Computed values

r2SCAN+rVV10 gives perovskite SrTiO3 with 2 Pb for Sr in 8 formula units (one quasi-random cell, stress-free, space group Pm) (remark: not checked against measurements) a mean bond length of Pb of 2.746 Å, a shortest bond of Pb of 2.557 Å, an effective coordination number of Pb of 10.8, a largest displacement of Pb from its ideal site of 0.23 Å, a mean bond length of Sr of 2.743 Å and a shortest bond of Sr of 2.622 Å.
r2SCAN+rVV10 gives perovskite CaTiO₃ with 2 Ca replaced by Pb in a supercell of 8 formula units (one quasi-random cell, stress-free, space group P42mc) (remark: not checked against measurements) a mean bond length of Pb of 2.705 Å, a shortest bond of Pb of 2.427 Å, an effective coordination number of Pb of 9.9, a mean bond length of Ca of 2.479 Å, a shortest bond of Ca of 2.318 Å and an effective coordination number of Ca of 7.9.